Calculated properties

amorphous In-Ga-Zn oxide (In:Ga:Zn = 3:1:1), O atom (bonded to 1 In and 2 Ga; 2.85 Å from the defect) at an O vacancy holding one H (charge +1; as H on metal; the missing O was bonded to 2 In, 1 Ga and 1 Zn; nearest metals Ga at 1.9 Å, In at 2.4 Å, In at 2.5 Å, Zn at 2.6 Å and In at 3.4 Å) / r2SCAN (remark: such values missed their lab check; a learned potential made the glass) / ¹⁷O QCC (C_Q): 5.21 MHz / EFG asymmetry parameter η: 0.43
amorphous In-Ga oxide (In:Ga = 1:5), O atom (bonded to 3 Ga; 3.95 Å from the defect) at interstitial H (charge -1; as a hydroxyl; nearest metals Ga at 2.4 Å, Ga at 2.4 Å, In at 2.5 Å, In at 2.6 Å and Ga at 3.0 Å) / r2SCAN (remark: not checked against measurements; a learned potential made the glass; metals trap two of the electrons, and in HSE06 such forms are almost never as stable as charge +1; without the cell's charged background, about 0.2 eV higher per unit of positive charge; with the core hole its sign may differ) / ΔE$_{B}$(O 1s, initial state) with respect to the pristine-film O average: -0.13 eV / initial-state chemical shift of the O 1s XPS binding energy from the same atom's defect-free value: -0.19 eV
bare TiN(100), tricarbonyl(trimethylenemethane)ruthenium adsorbed on a full inhibitor layer of trimethoxy(propyl)silane (bound by Si(nPr)(OMe)3 → SiC5H13O2* + CH3O*; 1.7 per nm²), less one molecule per cell,, 1.78 nm² cell / transition-state theory on r2SCAN+rVV10 (remark: not checked against measurements; with estimated vibrations) / Arrhenius activation energy of molecular desorption at 250 °C: 1.70 eV / lg(A/s⁻¹) for desorption of the undissociated molecule, T = 250 °C: 19.3 / 150 °C rate constant for desorption as the intact molecule, as log10(k/s⁻¹): -0.9 / 250 °C rate constant for desorption as the intact molecule, as log10(k/s⁻¹): 3.0 / 350 °C rate constant for desorption as the intact molecule, as log10(k/s⁻¹): 5.6
(CH3)2NNH2 adsorbed on Ru(0001) precovered with 1.3 dmbd per nm², 1.59 nm² cell, dmbd: 2,3-dimethylbutadiene / rev-vdW-DF2 (remark: this method missed its lab check on clean surfaces; the clean surface's cell may differ in width) / change in adsorption energy relative to the clean surface (positive = weaker binding): 0.34 eV
aqueous conversion of [NbO(O2)2(H2O)2]⁻ (roughly pentagonal bipyramidal, singlet, ligand bound by 4 O) to [Nb(O2)2(OH)2]⁻ (pentagonal pyramidal, singlet, ligand bound by 4 O), balanced by liquid water; ligand, in any protonation state: peroxide / LC-ωPBE-D3(BJ)/SMD//B3LYP-D4 with no outer waters (remark: not checked against measurements) / Gibbs energy change under standard-state conditions at 25 °C: -11.7 kJ mol⁻¹
NiCl2(10-14), reaction Ni* + NH3(g) → Ni(NH3)* at a top Ni atom (originally bonded to 5 Cl), 1.44 nm² cell / rev-vdW-DF2//r2SCAN+rVV10 (remark: not checked against measurements) / reaction energy of ligand uptake: -1.14 eV
bare α-Al2O3(0001), ordered monolayer of the thiol C6HF5S (R-SH → RS* + H*, R = pentafluorophenyl, H* on a surface anion) / optB88-vdW on rev-vdW-DF2 geometries (remark: not checked against measurements; a small difference, which magnifies errors) / reaction energy ΔE$_{r}$ per molecule inserted into the monolayer (from 2.56 to 3.41 molecules/nm², negative if downhill): -1.7 eV
elementary step IrF$_{6}$* → IrF$_{5}$* + F* on Al-covered Ir(111) with 11.6 preadsorbed Al atoms per nm², 1.03 nm² cell / harmonic transition-state theory on r2SCAN+rVV10//rev-vdW-DF2 (remark: the same calculation in rev-vdW-DF2 missed its lab check on clean surfaces' barriers; the surface itself rearranges; the search may have missed a lower arrangement of the layer; no saddle was found on the path; may be too fast, as any rise to the separated fragments isn't counted; further bonds break past the saddle) / log10 of the reactive uptake coefficient per gas-surface collision at T = 300 °C: 0.0
B diffusion in bulk fcc Rh / PBEsol (remark: the same calculation in r2SCAN missed its lab check) / migration barrier of the interstitial B: 2.31 eV
silicon (001) (clean, 2x1 reconstruction), band of the rock of GeH3 bonded to Ge (2 modes per cell) at the reacting site after the step GeH4(g) → GeH3* + H* (at neighbouring atoms of two dimers in one row (bare Si and bare Ge)), 2.4 nm² cell / PBEsol (remark: not checked against measurements; the product may have lower forms) / absolute IR intensity A per cell (E-field perpendicular to the surface): 0.2 km/mol
Ce:HfO$_{2}$ in the antipolar Pbca phase, 37.5 cation% Ce, stress-free, one quasi-random Hf20Ce12O64 cell / r2SCAN+rVV10 / volume per cation: 36.03 Å^3
gaseous CrOCl3, name: trichlorooxochromium / PBE0-D3(BJ)//ωB97X-D3(BJ) (remark: not checked against measurements; the double hybrid and the other functionals disagree) / ionization energy without geometry relaxation: 10.36 eV / adiabatic ionization energy: 10.11 eV / anion VDE: 4.77 eV
dehydrated a-SiO$_{2}$ (strained, exposed Si sites, 1.4 free OH nm⁻²), Si atom (in F3Si; bonded to 3 F, and to O of the surface) of reacted SiF4 (split into F3Si (on O) and F (on Si)), coverage 0.69 per nm² / r2SCAN ΔSCF on r2SCAN+rVV10 geometries (remark: not checked against measurements; one small patch, and a learned potential made the glass; the surface is metastable, as it has a lower form; other products may be lower) / Si 2p3/2 binding energy shift relative to Si bonded to 4 F in gas-phase SiF$_{4}$: -1.33 eV / initial-state part of BE(Si 2p3/2) − BE(2p3/2 of Si bonded to 4 F in SiF$_{4}$ gas): -0.08 eV / electronic relaxation part of the silicon 2p3/2 XPS shift, referenced to Si attached to 4 F in SiF$_{4}$ vapour: -1.25 eV
perovskite SrTiO3 with 2 Hf for Ti in 8 formula units, one quasi-random cell, stress-free, space group Cmc21, pseudocubic axes a ≤ b ≤ c / LDA (remark: not checked against measurements; functionals give different space groups; the cell is polar, so this may be a frozen ferroelectric's response; omits the quantum motion that keeps real SrTiO3 non-polar; includes local shifts around the defects) / polarization P from ionic displacements and formal charges: 11.2 μC/cm²
amorphous In2O3, 12 O atoms (those within 4 Å of the defect) at interstitial H (charge -1; as H on metal; nearest metals In at 1.9 Å, In at 2.0 Å, In at 2.9 Å, In at 3.1 Å and In at 3.1 Å) / r2SCAN (remark: not checked against measurements; a learned potential made the glass; usually not the lowest form at this charge; without the cell's charged background, about 0.2 eV higher per unit of positive charge) / mean O 1s binding energy shift in the initial-state approximation, relative to the same atoms without the defect: -0.05 eV
interstitial hydrogen in an a-HfO$_{2}$ stack contacted on both sides by TaN(001) electrodes, with an O excess of 4.8 nm⁻², 9.6 Å from the electrode's outer plane at interface 1, in the amorphous HfO2, 8.0×10¹³ per cm² / LAK (remark: one site in one model; includes a wider rearrangement of the stack; only one void was searched; not checked against measurements) / defect formation energy, E$_{F}$ set by the metal electrode, μ from the total energy of the H$_{2}$ molecule: -0.25 eV
second transition state in the aqueous cleavage of the P-F bond of [PH(O)2-F]⁻ by acid hydrolysis with H3O⁺, 3 further explicit waters, etchant at 1 mol/L, associative path; at this point: H transfer / ωB97M-V/SMD//B3LYP-D4 / P-F Wiberg bond order (bond to the leaving group): 0.42 / IAO net charge q(P) of the central atom: 1.98 e / leaving F atom charge (IAO): -0.67 e
ScOsB$_{2}$ in Pnma, r2SCAN structure, axes b < a < c / LAK + Boltzmann transport with a constant relaxation time (remark: the same calculation in r2SCAN missed its lab check on Hall coefficients for a constant mean free path) / weak-field ordinary Hall coefficient at 295 K with the magnetic field along the a axis: -21.0 ×10⁻¹⁰ m³/C / ordinary Hall effect (OHE) coefficient in a weak b-axis magnetic field at 295 K (negative for electrons): 3.60 ×10⁻¹⁰ m³/C / ordinary part of the weak-field Hall coefficient at 295 K for H//c (R$_{H}$ < 0 if electron-like): 4.15 ×10⁻¹⁰ m³/C / orientation-averaged normal Hall coefficient at 295 K (low field, negative for n-type conduction): -4.40 ×10⁻¹⁰ m³/C
gaseous Co(NH2NH)(acac), acac: acetylacetonate / r2SCAN-D4//ωB97X-D3(BJ) (remark: a ground state's spin is unsure) / energy of the doublet relative to the quartet: -23.3 kJ/mol
InP in F-43m, Be on In's site at the intrinsic stacking fault on (111), charge -1 / HSE06 on r2SCAN geometries (VASP) (remark: not checked against measurements; uncertain by about 0.005 eV from the potential step across the fault) / dopant segregation energy at the site closest to the fault plane, taken from the side of the polar fault with the lower dopant energy, negative values meaning segregation is favored: 0.051 eV / minimum segregation energy over sites near the planar fault, for the side of the polar fault on which the defect has the lower energy, negative if bound to the fault: 0.034 eV
wurtzite-type Al$_{0.75}$Sc$_{0.25}$N with yttrium substituted on 8.33% of the cation sites, (0001) film at -1% biaxial strain, one quasi-random Al32Sc12Y4N48 cell, single domain / LDA (remark: not checked against measurements) / piezoelectric tensor component e$_{33}$: 2.36 C m⁻² / piezoelectric tensor component e$_{31}$: -0.81 C m⁻² / piezoelectric tensor component e$_{15}$: -0.40 C m⁻² / e31,f: -2.22 C m⁻²
production of OH⁻ plus Al(OH)$_{2}$ by dissociative attachment of a free electron to vapor-phase Al(OH)$_{3}$ / CCSD(T)//ωB97X-D3(BJ) (remark: not checked against measurements) / thermochemical threshold E$_{th}$(0 K): 3.78 eV
aqueous cleavage of the Si-N bond of Si(NH2)2-NH in the ring Si(NH2)2NH(SiH2NH) (a cluster model of silicon nitride) by F⁻, 3 further explicit waters, etchant at 1 mol/L, associative path / DLPNO-CCSD(T)/CBS//B3LYP-D4 plus ωB97M-V/SMD solvation (remark: this method missed its lab check; in ωB97M-V/SMD it lies below a neighboring minimum, so is no barrier from that side) / Gibbs free energy of TS3 (Si-N bond cleavage and H transfer) relative to the separated reactants at 25 °C: 24.1 kJ mol⁻¹
Rh surface vacancy on MnP-structured RhSi(010) with mixed Rh–Si termination, ideal cut / r2SCAN (remark: not checked against measurements) / effective formation energy, measured from the perfectly stoichiometric bulk crystal at 300 °C: 0.80 eV